Calculated properties

Compound	Symmetry	Method	dE_g/dP [meV/GPa]	Calculated bandgap volume deformation potential α$_V$ [eV]	Calculated dE_g^dir/d ln V [eV]	Bulk modulus B [GPa]
CdCu$_2$GeTe$_3$S	Cm	r²SCAN+rVV10	21.4	-1.27	-2.99	59.3